Computed values

According to RPBE on r2SCAN geometries, Cu migration by the vacancy mechanism in Ti2CN (space group I41/amd) (an ordered alloy, on Ti's site, paired with a vacancy of Ti) (remark: not checked against measurements) has a binding energy of the solute–vacancy pair (positive values mean binding) of -0.04 eV.

At the LAK on r2SCAN geometries level, an O atom (bonded to 1 In and 2 Ga; 3.27 Å from the defect) at interstitial H (charge -1; as a hydroxyl; nearest metals Ga at 2.4 Å, Zn at 2.5 Å, In at 3.1 Å, Ga at 3.4 Å and Zn at 3.6 Å) in low-density amorphous structure of InGaZnO4 at 5.53 grams per cubic centimetre (remark: such values missed their lab check; a learned potential made the glass; metals trap two of the electrons, and in HSE06 such forms are almost never as stable as charge +1; includes a lasting rearrangement of the glass) shows a ¹⁷O NMR quadrupolar coupling parameter C_Q of 5.17 MHz.

At the r²SCAN level, an O atom (bonded to 1 Ga and 2 Zn; 3.81 Å from the defect) at an O vacancy (charge +2; the missing O was bonded to 4 Zn; nearest metals Zn at 2.1 Å, Zn at 2.4 Å, Zn at 2.5 Å, Zn at 2.9 Å and Ga at 3.0 Å) in amorphous GaZnO_x (Ga/Zn = 1/2) (remark: not checked against measurements; a learned potential made the glass; includes a lasting rearrangement of the glass; without the cell's charged background, about 0.2 eV higher per unit of positive charge; with the core hole its sign may differ) shows a ΔEB(O 1s, initial state) with respect to the pristine-film O average of -0.45 eV and an initial-state contribution to the O 1s binding energy shift, referenced to the same atom with no defect present of -0.07 eV.

At the PBEsol ΔSCF on r2SCAN+rVV10 geometries level, a Hf atom (in C9H24HfN3; bonded to 3 N, and to 2 O of the surface) of the adsorbed product of the step O-H* + Hf(NEtMe)4 → O-Hf(NEtMe)3* + HNEtMe on hydroxylated m-ZrO2(-111) at a bridging OH coverage of 4.5 nm⁻² (coverage 0.75 per nm²) (remark: not checked against measurements; the product may have lower forms; less sure for a transition metal in a compound) shows a hafnium 4f7/2 photoemission binding-energy shift ΔEb, referenced to Hf bound to 4 N in tetrakis(ethylmethylamino)hafnium gas of -0.04 eV.

According to ωB97M-V//r2SCAN+rVV10, the reaction HfCl4 → HfCl3* + Cl* at a full inhibitor layer of butylamine (bound by BuNH2 + OH* → C4H10N* + H2O; 4.2 per nm²), less one molecule per cell, on OH-terminated amorphous HfO2 (6.7 OH nm⁻²) (1.19 nm² cell) (remark: not checked against measurements; one patch of a glass that a learned potential made) has a final-state energy with products adsorbed, relative to reactants at infinite separation of -2.02 eV.

According to transition-state theory on r2SCAN-D4//PBE0-D3(BJ), the gas-phase reaction GaMe2(NEtMe) → GaMe2(NHMe) + C2H4 (remark: not checked against measurements) has a log10 of the high-pressure-limit unimolecular rate constant k∞ in s⁻¹ at 200 °C of -17.0, a log10 of the high-pressure-limit unimolecular rate constant k∞ in s⁻¹ at 300 °C of -11.7 and a log10 of the high-pressure-limit unimolecular rate constant k∞ in s⁻¹ at 400 °C of -7.9.

According to r2SCAN+rVV10, the reaction Si-C + HCl → Si-Cl + H-C of one molecule with one Si-C bond in CH2-bridged OSG (SiCOH) with CH2 at 25% of the bridging sites (modeled as Si32C16O48H32) (at one 1.87 Å bond picked for a low transition state, with the attacked Si bonded to 2 O and 2 C, and the leaving C to 2 H and 2 Si at angles of 109°, 110° and 111° to the bond) (remark: the glass is a bond-switching model) has a ΔZPE of the pre-reaction complex (vs. free molecule + bare glass) of 0.06 eV, a change in zero-point energy from the isolated gas molecule and empty glass to the transition state of 0.04 eV and a zero-point energy correction to the reaction energy (relative to the free gas and the empty glass) of 0.17 eV.

At the r²SCAN level, heavily doped InGaZnO4 (R3m) in which 3.1×10²¹ aluminum atoms per cm³ replace 25% of the indium atoms (crystal with Ga and Zn in separate layers, periodic array of neutral dopants, at the undoped r2SCAN lattice, no spin-orbit coupling) (remark: the same calculation in HSE06 missed its lab check) shows a calculated bandgap shift upon doping, measured between the host-like band edges of 0.040 eV.

At the LDA on r2SCAN+rVV10 geometries level, a free-standing α-Ga2O3(11-20) thin film (corundum, R-3c, 7 cation layers) (indexed on a 5.0 × 5.0 × 13.4 Å cell, bare) (remark: not checked against measurements) shows an E_surf (mean of both faces) of 1.8 J/m2, an energy relative to the bulk β (C2/m) phase of 297.9 meV per cation, an energy of the crystal that it was cut from relative to the bulk β (C2/m) phase of -6.1 meV per cation and a magnitude of the vacuum-level step across the film of 0.00 eV.

According to ωB97X-D3(BJ), gaseous InF2Br (name: bromodifluoroindium) has a harmonic vibrational wavenumber (mode 1 of 6, in increasing order) of 89 cm-1, a harmonic vibrational wavenumber (mode 2 of 6, in increasing order) of 125 cm-1, a harmonic vibrational wavenumber (mode 3 of 6, in increasing order) of 136 cm-1, a harmonic vibrational wavenumber (mode 4 of 6, in increasing order) of 287 cm-1, a harmonic vibrational wavenumber (mode 5 of 6, in increasing order) of 620 cm-1 and a harmonic vibrational wavenumber (mode 6 of 6, in increasing order) of 627 cm-1.

At the rev-vdW-DF2//r2SCAN+rVV10 level, dicobalt hexacarbonyl tert-butylacetylene adsorbed on hydroxylated anatase TiO2(001), with 4.7 terminal OH per nm² (coverage 0.78 per nm², intact) (remark: not checked against measurements; the real surface's reconstruction is left out) shows an adsorption energy (negative if bound) of -0.88 eV.

At the HSE level, the Sc(i) defect in silicon (charge 0, spin 3/2, about Td symmetry, nucleus: Si with 4 Si at 2.32 to 2.35 Å, 4.82 Å from the atom with the most spin, mean of 4 alike) (remark: the ground state is unsure; sensitive to the k-mesh) shows a net spin within the atom's Voronoi cell of 0.010 electrons, an integrated s spin density inside the atomic PAW sphere of 0.002 electrons, an integrated p spin density inside the atomic PAW sphere of -0.004 electrons and a d-orbital spin population in the atom's PAW sphere of 0.002 electrons.

At the scalar-relativistic LDA level, an isolated neutral P–Pb atom pair (lowest electronic state found, relative to the separate atoms) (remark: not checked against measurements; lacks spin-orbit coupling, which matters here) shows an interaction energy ΔE_int at 1 Å of 143.1 eV, an interaction energy ΔE_int at 1.1 Å of 91.91 eV, an interaction energy ΔE_int at 1.2 Å of 59.65 eV, an interaction energy ΔE_int at 1.3 Å of 38.55 eV, an interaction energy ΔE_int at 1.4 Å of 24.34 eV and an interaction energy ΔE_int at 1.5 Å of 14.66 eV.

According to ωB97M-V/C-PCM//B3LYP-D4, the aqueous cleavage of the Si-O bond of Si(OPO(OH)2)(OSiH3)2-OSiH3 (a cluster model of SiO2) by water (helped by H3PO4) (3 further explicit waters, etchant at 1 mol/L, associative path) (remark: this method missed its lab check; in ωB97M-V/SMD it lies below a neighboring minimum, so is no barrier from that side) has a ΔG(separated reactants → Si-O cleavage TS3) at 25 °C of 34.3 kJ mol⁻¹.

At the optB88-vdW on rev-vdW-DF2 geometries level, an ordered monolayer of the phosphonic acid C12H27O3P (R-PO(OH)2 → RPO3* + H2, R = dodecyl) on pristine Co(0001) (4.76 molecules per nm², 1 per cell) (remark: not checked against measurements; uncertain by about 0.2 μB) shows an adsorbate-induced shift in the spin moment of the FM slab of 0.6 μB per molecule.

At the PBEsol on HSE06 geometries level, a nearest-neighbor Al(Si)–H(i) pair in β-silicon nitride (space group P6_3/m) (charge -1, spin 1/2, about Cs symmetry, nucleus: N with 3 Si at 1.73 to 1.75 Å, 2.46 Å from the atom with the most spin) (remark: this charge is never the stable one) shows an isotropic part of the nitrogen-14 hyperfine tensor of 3.64 MHz, a ¹⁴N anisotropic hyperfine constant b (A∥ = a + 2b) of 2.71 MHz, an e²Qq/h (¹⁴N) of -2.12 MHz and a net spin within the atom's Voronoi cell of 0.047 electrons.